Computed values

We ran DFT (PBEsol) on PtPbH₆ (R3̄m, No. 166) and found that its V/N is 9.7 Å3/atom. We ran DFT (PBEsol) on ScRh₅Sb (P4/mmm, No. 123) and found that its V/N is 16.0 Å3/atom. We ran PET-OMat-S (machine-learned potential) on La₂Zn₂Cu (C2/m, No. 12) and found that its V/N is 23.6 Å3/atom. When Co₂B₃ (P6₃/mmc, No. 194) is calculated with HSE06 hybrid DFT, the V/N is 7.8 Å3/atom. We ran DFT (PBEsol) on ScB4N5 (Imm2) and found that its V/N is 7.1 Å3/atom. We ran DFT (PBEsol) on Cs₂Lu₂Bi₂S (I4/mmm, No. 139) (uniaxially strained by +1.6% along [100]) and found that its V/N is 36.8 Å3/atom. We ran HSE06 hybrid DFT on Al₅GaSb₅As (P1, No. 1) and found that its V/N is 28.1 Å3/atom. We ran DFT (PBEsol) on HgAsP (I2₁2₁2₁, No. 24) and found that its V/N is 23.5 Å3/atom.